Simulation summary

InAl7P6As2 [Cm], neutral As-on-Al antisite (site 4 of 7), 32-atom cell, from the pure elements | PBEsol | formation enthalpy 2.44 eV
Ni3AlAg2Cu9 [Cm] | PBEsol | net magnetic moment μ 0.01 μB/atom
LaIr(10-10) surface [P6_3/mmc, No. 194], thickness t = 7.7 Å | r2SCAN+SOC | E_vac − E_F 2.05 eV
CuIn6Sb2 [P-62m, No. 189] | LDA (remark: doubtful: it includes the strain energy of another functional's geometry) | heat of formation 0.07 eV/atom
Hf4VN4 [I4/m], (100) surface, 13.8 Å film | PBEsol | average DOS within approximately ±0.2 eV of the Fermi level 0.461 states/eV per atom
Sr3Ti2O6(1 0 1) surface [I4/mmm, No. 139], thickness t = 11.5 Å | r2SCAN | calculated VBM–CBM gap 0.00 eV
LaAu2, (110) film, about 8 Å thick, with Ag for the outermost Au | HSE06 | E_vac − E_F 3.21 eV
Na2CdSiSe4(0 0 1) surface [I-42m, No. 121], thickness t = 9.9 Å | LDA | E_vac − E_F 5.45 eV
Na4H4Cl5F3 [Cm, No. 8] | r2SCAN | heat of formation -1.71 eV/atom
Ca2Pd6Ge3 [P31m], neutral Pd vacancy (10-fold site), 33-atom cell, from the pure elements | r2SCAN | formation enthalpy 1.40 eV
Ti4WCo3 [P4/mmm] | EAM (force field) | elastic stiffness constant C44 91.55 GPa | ν (Hill average) 0.346 | polycrystalline longitudinal sound velocity 5.274 km s⁻¹ | transverse wave speed c_T in a polycrystalline solid 2.560 km s⁻¹ | θ_D^el 347.8 K
In3Ga3STe5, neutral gallium vacancy (VGa) (next to 1 In and 3 Te) in a sheet, periodic cell with 60 atoms | HSE06 | calculated largest gap near E_F 0.737 eV | net μ_spin per cell 1 Bohr magnetons | highest spin moment of any atom 0.281 Bohr magnetons